First-principles data

r2SCAN gives a Zn atom (bonded to 4 O; 3.21 Å from the defect) at interstitial H (charge -1; as a hydroxyl; nearest metals Zn at 2.4 Å, Ga at 2.6 Å, In at 2.6 Å, In at 2.9 Å and Zn at 3.2 Å) in InGaZnO4 in the amorphous phase (remark: such values missed their lab check; a learned potential made the glass; it may ionize in a larger cell; metals trap two of the electrons, and in HSE06 such forms are almost never as stable as charge +1; includes a lasting rearrangement of the glass) a ⁶⁷Zn NMR quadrupolar coupling parameter C_Q of 14.9 MHz and an electric-field-gradient (EFG) asymmetry η of 0.59.